RPA@r2SCAN gives the calcium yttrium selenide CaYSe2 (P4/mmm) (remark: doubtful: it includes the strain energy of another functional's geometry) an energy relative to the R-3m structure of -5.35 meV/atom.
GGA-PBEsol predicts that intermetallic FeNiAl2 (P4/mmm) has a volume of 11.5 Å³ per atom.
GGA-PBEsol gives stannite-type copper cadmium tin selenide (applied [100]–[001] shear of +4.5%) an energy relative to the unstrained cell of 4.453 meV/atom and a shear stress of 1.329 GPa.
r²SCAN gives the indium vanadium fluoride InVF6 (Fm-3m) (fixed LuVF6 cell) a theoretical band gap of 0.00 eV.
HLE17 gives Ag3Mn3VSe8 (R-3m) a density of states within about 0.4 eV of the Fermi level of 0.394 states/eV per atom, a spin polarisation near the Fermi level of 89.84 % and a largest spin moment on one atom of 4.116 μB.
TM gives tetradymite-type Bi2Te2Se (+1.5% strain along [1-100], no Poisson relaxation) a theoretical smallest direct gap of 0.338 eV. Experimentally, Bi2Te2Se (R-3m) has a band gap of 0.3 eV (n-type).
MACE-MPA-0 (machine-learned potential) gives the lead tin sulfide PbSn2S3 (P-3m1) (-0.75% [1-100] uniaxial strain) a volume of 25.8 Å³ per atom.
SCAN+rVV10 predicts that PbGe2Si5 (Pmm2) has a formation energy of 0.16 eV per atom.
GGA-PBEsol gives Hg2Cd3Se4Te (Imm2) (-2% biaxial strain in the (100) plane) (remark: doubtful: it relaxed to a cell whose proportions differ from the given one's by over 8%) an energy relative to the unstrained cell of 5.757 meV/atom and a mean in-plane stress, positive in tension of -1.468 GPa.
SevenNet-l3i5 (machine-learned potential) gives the chromium hafnium selenide Cr4HfSe8 (P-3m1) a shear modulus (Hill average) of 29.42 GPa, a Young's modulus (Hill average) of 74.14 GPa, an elastic constant C11 of 97.12 GPa, an elastic constant C12 of 38.57 GPa, an elastic constant C13 of 29.27 GPa and an elastic constant C33 of 78.87 GPa.
r²SCAN gives intermetallic Ca4Co3Ir3Pb2 (R-3m) (+1% equibiaxial strain in (0001)) a strain normal to the (0001) plane of -0.660 %.
r2SCAN+rVV10 predicts that N (nitrogen) (P63/mmc) has a median energy of the optical transitions of 12.12 eV.